First-principles data

compound; symmetry; system; functional; remark; result
ordered AlAs0.6Sb0.4; Cm; Te substitutional on As (site 1 of 2), 1 of 15 replaced; LAK; doubtful: it includes the strain energy of another functional's geometry; energy of substitution 1.53 eV
NaCl-type silver chloride; -; Te substitutional on Cl, 3.7% Te substitution; r²SCAN; doubtful; "M_tot per cell 1 Bohr magnetons; largest on-site spin moment 0.222 Bohr magnetons"
Ru2Co3Ni; P3m1; -; PET-OMat-S (machine-learned potential); -; E_f 0.10 eV per atom
Ta3Nb8; C2/m; (001)-oriented surface, slab thickness = 6.2 Å; r²SCAN; -; "average nearest-neighbor distance ⟨dNN⟩ 2.707 angstrom; slab thickness between the outermost nuclei 5.079 angstrom; minimum interatomic distance 2.552 angstrom"
V4C3; Cmmm; -; HISS; -; mean density of states in a window of roughly ±0.4 eV centred on EF 0.418 states/eV per atom
L-Mg2NF; -; (110)-oriented surface, slab thickness = 8.9 Å; r2SCAN+D3(BJ); -; E_vac − E_CBM 2.95 eV
ordered Sn0.125Ge0.6875Si0.1875; Pm; Al substitutional on Ge (site 1 of 11), 9.09% Al substitution; HSE; -; theoretical energy gap between occupied and unoccupied states 0.000 eV
Hg2Zn3S3Se2; R3m; Br substituting for Se (site 1 of 2), 1 in 8; HSE; doubtful: it includes the strain energy of another functional's geometry; energy of substitution 0.74 eV
SrAuP; P-6m2; (11-20)-oriented surface, slab thickness = 6.4 Å; r²SCAN; -; theoretical energy gap 0.00 eV
Ir2Rh3; P21/m; (010)-oriented surface, slab thickness = 7.6 Å; r2SCAN+SOC; doubtful: it includes the strain energy of another functional's geometry; E_surf 2.89 J/m2
tetragonal scheelite bismuth vanadate; -; Zr substitutional on Bi, 1 of 4 replaced; GGA-PBEsol; -; "theoretical largest energy gap near the Fermi level 1.959 eV; theoretical energy gap between occupied and unoccupied states 0.000 eV"
Cs2AgAuTe2; P-6m2; (11-20)-oriented surface, slab thickness = 7.1 Å; TASK; -; ionisation energy 4.10 eV
In2Ga4Te3S3; -; 2D slab; r2SCAN+D3(BJ); doubtful; ionisation energy 5.75 eV
hexagonal TbH3O3; P63/m; (0001)-oriented surface, slab thickness = 7.0 Å; r²SCAN; -; net magnetization 0.86 Bohr magnetons per atom
Mg2SiO4; P-3m1; As substituting for Si, 1 in 6; GGA-PBEsol; -; energy of substitution 6.29 eV
Ga4PAs2Sb; Pm; Ge substitutional on As (site 1 of 2), 1 of 8 replaced; HSE; -; "theoretical largest energy gap near the Fermi level 0.484 eV; theoretical energy gap between occupied and unoccupied states 0.000 eV"